| Formula | Symmetry | Case | Method | Remark | Result |
|---|---|---|---|---|---|
| the asymmetric 43.1° grain boundary (3 -15 5)/(13 -9 3) (Σ37) in fcc Rh | - | - | LAK + Landauer transport | the same calculation in r2SCAN missed its lab check | specific resistance 0.401 fΩ m²; mean electron reflection probability (incident from the (3 -15 5) grain) 49.2 %; mean electron reflection probability (incident from the (13 -9 3) grain) 48.1 %; Landauer conductance per area 1.212 ×10¹⁵ S/m² |
| reaction Ti(CH3CH(CH3)O)4* + H* → Ti(CH3CH(CH3)O)3* + CH3CH(CH3)OH* on Al-terminated γ-TiAl(110) | - | - | optB88-vdW//rev-vdW-DF2 | the same calculation in rev-vdW-DF2 missed its lab check | activation barrier from the separately adsorbed reactants 2.23 eV |
| MoF2⁻ + H dissociation channel of isolated MoHF2⁻ | - | - | ωB97M-V//ωB97X-D3(BJ) | not checked against measurements; a ground state's spin is unsure | dissociation energy at 0 K 2.75 eV |
| 3C-SiC | F-43m | Sn on C's site, neutral, 1e20 defects/cm³ | PBEsol (partly with r2SCAN force constants) + T-matrix and Boltzmann transport | the same calculation in r2SCAN missed its lab check; may not be converged in the phonon mesh | lattice thermal conductivity at 300 K (with only the defect's mass change) 180 W/(m K); lattice thermal conductivity at 300 K (with only the defect's force-constant change) 271 W/(m K) |
| Si(001) substrate with a SiO2 interfacial layer (IL) under ZrO2 | - | interface 2, the first interface of SiO2 with ZrO2 | r2SCAN meta-GGA | one small model of the interface; the same calculation in HSE06 missed its lab check | valence band offset (VBM of amorphous SiO2 less that of amorphous ZrO2) -0.24 eV; conduction band offset (CBM of amorphous ZrO2 less that of amorphous SiO2) -2.13 eV |
| initially bare bixbyite In2O3(111), after replacing 0.6 O per nm² by S | - | 1.78 nm^2 surface supercell | r2SCAN+rVV10 | - | mean Bader charge before the modification (surface In bonded to 1 S of the added atoms) 1.90 e; mean Bader charge after the modification (surface In bonded to 1 S of the added atoms) 1.80 e; mean length of the intact back bonds to O before the modification (surface In bonded to 1 S of the added atoms) 2.166 Å; mean length of the intact back bonds to O after the modification (surface In bonded to 1 S of the added atoms) 2.160 Å |
| gaseous SbF2Br⁻ | - | doublet, anion of: bromodifluoroantimony | ωB97X-D3(BJ) | - | Hirshfeld spin population on the Br atom 0.05 |
| amorphous InGaZnO4 | - | O atom (bonded to 1 In, 2 Ga and 1 Zn; 3.28 Å from the defect) at an O vacancy (charge 0; the missing O was bonded to 1 In, 1 Ga and 1 Zn; nearest metals Ga at 1.8 Å, In at 2.1 Å, Zn at 2.4 Å, Ga at 2.8 Å and Ga at 3.2 Å) | r2SCAN meta-GGA | such values missed their lab check; a learned potential made the glass; it may ionize in a larger cell; the sign means little, as η is near 1 | quadrupole coupling C_Q of ¹⁷O -1.44 MHz; field-gradient asymmetry η 0.93 |
| gas-phase dissociative ionization e⁻ + BH2(SiMe3) → BH(SiMe3)⁺ + H + 2 e⁻ | - | - | CCSD(T)//ωB97X-D3(BJ) | not checked against measurements | thermochemical threshold energy at 0 K 11.14 eV |
| polar orthorhombic (Pca21) ZrO2 with Gd on 6.25% of the cation sites and F on 3.12% of the anion sites | - | stress-free, one quasi-random Zr30Gd2O62F2 cell, uniform polarization reversal with oxygen crossing the cation planes, through Pbcm | r2SCAN+rVV10 | not checked against measurements | switching barrier 134.6 meV per formula unit; energy of the reversed state relative to the start, with the dopants left in place 5.5 meV per formula unit; spontaneous polarization (half the charge switched along c) 65.6 μC/cm² |
| an O vacancy in amorphous In-Zn oxide (In:Zn = 2:1) | - | 168-atom sample no. 3, Fermi level at the conduction band minimum, against ½O2 | HISS | a learned potential made the glass; not checked against measurements | formation energy at the most stable site (charge 0) 2.67 eV |
| dimerized Si(100)-(2×1) surface saturated with one H atom per dimer atom | - | reaction Mo(C6H6)2 → Mo(C6H6)* + C6H6, simulation cell cross-section 1.18 nm² | optB88-vdW//r2SCAN+rVV10 | not checked against measurements; a structure isn't fully relaxed; other bonds change too | reaction energy (from the separated reactants to the adsorbed products) -0.22 eV; reaction energy (from the separated reactants to the separated products) 0.27 eV |
| β-Si3N4 | - | pair made of interstitial oxygen and germanium substituting for silicon, charge -1, spin 1/2, about C1 symmetry, nucleus: Si with 1 O at 1.76 Å and 4 N at 1.77 to 1.90 Å, 1.76 Å from the atom with the most spin | HSE06 hybrid DFT | this charge is never the stable one; the isotropic part lacks core polarization | isotropic ²⁹Si hyperfine coupling a 29.1 MHz; axial ²⁹Si hyperfine coupling b (A∥ = a + 2b) -0.56 MHz |
| wurtzite Al0.75Sc0.25N with 16.7% Y on the cation sublattice | - | zero external stress, single Al28Sc12Y8N48 SQS cell, concerted ferroelectric switching via layered hexagonal geometry | DFT-LDA | not checked against measurements | switching barrier 75.5 meV per formula unit; energy of the reversed state relative to the start, with the dopants left in place -1.2 meV per formula unit |
| a-GaZnO (Ga:Zn = 1:2) | - | Zn atom (neighbours O at 1.94, 1.96, 1.98, 2.11 and 2.44 Å; nearest metal Zn at 2.69 Å; 4.85 Å from the defect) at an O vacancy (charge +1; the missing O was bonded to 1 Ga and 2 Zn; nearest metals Zn at 1.4 Å, Ga at 1.8 Å, Zn at 3.0 Å, Zn at 3.3 Å and Ga at 3.4 Å) | r2SCAN meta-GGA | a learned potential made the glass; this form is never the stable one in HSE06 | net s spin on the atom (in its PAW sphere) 0.003 electrons; net p spin on the atom (in its PAW sphere) 0.002 electrons; net d spin on the atom (in its PAW sphere) 0.003 electrons |
| non-crystalline SiO2 with 4.1 surface OH groups per square nanometer | - | tris(dimethylamino)(methyl)silane adsorbed, simulation cell cross-section 1.45 nm² | transition-state theory on rev-vdW-DF2//r2SCAN+rVV10 | not checked against measurements; one patch of a glass that a learned potential made; the slab has a lower form | Arrhenius activation energy of molecular desorption (250 °C) 1.09 eV; log10 of the rate constant of molecular desorption in s⁻¹ (150 °C) 7.4; log10 of the rate constant of molecular desorption in s⁻¹ (250 °C) 9.9; log10 of the rate constant of molecular desorption in s⁻¹ (350 °C) 11.6; log10 of the rate constant of molecular desorption in s⁻¹ (450 °C) 12.8 |
| hydroxylated α-Al2O3(0001) termination with 15.3 μ-OH/nm² | - | In atom (in C2H6In; bonded to 2 C, and to 2 O of the surface) of the adsorbed product of the step O-H* + InMe3 → O-InMe2* + CH4, areal coverage of 0.73 per square nanometer | r2SCAN ΔSCF on r2SCAN+rVV10 geometries | not checked against measurements; the product may have lower forms | core-level In 3d5/2 binding-energy shift (relative to In bonded to 3 C in gaseous InMe3) -1.69 eV; initial-state part of the In 3d5/2 shift (relative to In bonded to 3 C in gaseous InMe3) -0.77 eV; final-state (screening) part of the In 3d5/2 shift (relative to In bonded to 3 C in gaseous InMe3) -0.92 eV |
| isolated neutral Mn–W atom pair | - | lowest-energy state found, with respect to the isolated atoms | scalar-relativistic ωB97M-V | not checked against measurements | interaction energy (0.7 Å apart) 674.7 eV; interaction energy (0.8 Å apart) 373.7 eV; interaction energy (0.9 Å apart) 212.2 eV |
| amorphous AlF3 | - | reaction Al(acac)* + 2 F* → Al vacancy + AlF2(acac)(g) at a top Al atom (originally bonded to 5 F), 1.39 nm² cell | r2SCAN+rVV10 | not checked against measurements; one site of one small amorphous model | desorption energy of the etch product 3.66 eV |
| gas-phase dissociation NbF5(NH3)⁺ (in loosely held pieces) → NbF4(NH3)⁺ + F | - | - | ωB97M-V//ωB97X-D3(BJ) | not checked against measurements | dissociation energy at 0 K 2.03 eV |
| free-standing Hf0.5Zr0.5O2 slab (parent phase: polar orthorhombic Pca21, orientation: (100), cation layers: 12) | - | [001] polar axis, Hf and Zr on alternating atomic planes, pristine surfaces | one-shot HSE06 on r2SCAN+rVV10 orbitals and geometries | this method missed its lab check; the k-mesh can miss a band edge | ionisation energy (from the bulk band edge, polarization's positive face) 8.42 eV; ionisation energy (from the bulk band edge, polarization's negative face) 8.88 eV |
| a-GaZnO (Ga:Zn = 5:1) | - | Ga atom (bonded to 4 O; 2.48 Å from the defect) at an O vacancy holding one H (charge +1; as H on metal; the missing O was bonded to 3 Ga; nearest metals Ga at 2.0 Å, Ga at 2.4 Å, Ga at 2.5 Å, Ga at 3.1 Å and Zn at 3.5 Å) | r2SCAN meta-GGA | such values missed their lab check; a learned potential made the glass | quadrupole coupling C_Q of ⁷¹Ga -26.8 MHz; field-gradient asymmetry η 0.64 |
| non-crystalline TiO2 with 4.1 surface OH groups per square nanometer | - | MoOCl4 adsorbed, at a gas pressure of 10 Pa, in a 1.46 nm² simulation cell | transition-state theory on rev-vdW-DF2//r2SCAN+rVV10 | not checked against measurements; one patch of a glass that a learned potential made | log10 of the equilibrium fractional coverage by the intact molecule, ignoring reactions (250 °C) -5.4 |
| SiH3N(CH3)2 adsorbed on Ni-terminated δ-Ni2Si(100) (axes b < a < c) precovered with 1.3 iPr-amd per nm² | - | 1.57 nm² cell, iPr-amd: N,N'-diisopropylacetamidinate | optB88-vdW//rev-vdW-DF2 | the same calculation in rev-vdW-DF2 missed its lab check on clean surfaces; the surface itself rearranges; the layer rearranges into a higher form than its reference, and a lower one may exist | adsorption energy (negative if bound) -1.70 eV |